Simulation summary

Formula & Space group & Case & Theory & Unpaired-spin count for q = +4 & Unpaired-spin count for q = +2 & Unpaired-spin count for q = +1 & Unpaired-spin count for q = 0 & Unpaired-spin count for q = -1 & Unpaired-spin count for q = -2 \\
\hline
rhombohedral yttrium oxyfluoride & R-3m, No. 166 & point defect As_F & r2SCAN meta-GGA & 0.0 & 0.0 & 1 & 0.0 & 1 & 0.0 \\